DFT results

Q: What does r2SCAN give for an O atom (bonded to 2 In and 2 Ga; 2.69 Å from the defect) at an O vacancy holding one H (charge -1; as H on metal; the missing O was bonded to 1 In, 1 Ga and 2 Zn; nearest metals Zn at 1.6 Å, Zn at 1.9 Å, Ga at 2.2 Å, In at 2.6 Å and Ga at 3.0 Å) in InGaZnO₄ (amorphous, quench rate = 3 K/ps) (remark: such values missed their lab check; a learned potential made the glass; metals trap two of the electrons, and in HSE06 such forms are almost never as stable as charge +1)?
A: The quadrupole coupling C_Q of ¹⁷O is -3.89 MHz and the field-gradient asymmetry η is 0.47.